Simulation summary

## amorphous HfO$_2$ with 6.7×10¹⁴ OH/cm², H2O adsorbed on a full inhibitor layer of aniline (bound by aniline + OH* → C6H6N* + H2O; 4.2 per nm²), 1.19 nm² cell
transition-state theory on HSE06-D3(BJ)//r2SCAN+rVV10 results
remark: r2SCAN+rVV10 missed its lab check on layers' densities and losses; one patch of a glass that a learned potential made
Arrhenius activation energy of molecular desorption at 250 °C: 0.82 eV
base-10 logarithm of the rate constant for desorption of the intact molecule in s⁻¹ at 150 °C: 6.5
base-10 logarithm of the rate constant for desorption of the intact molecule in s⁻¹ at 250 °C: 8.4
base-10 logarithm of the rate constant for desorption of the intact molecule in s⁻¹ at 350 °C: 9.6
base-10 logarithm of the rate constant for desorption of the intact molecule in s⁻¹ at 450 °C: 10.5